Simulation summary

- rhombohedral Ge6P6PbPt4 (R-3), (10-11) surface plane: DFT (PBEsol) electron work function 4.45 eV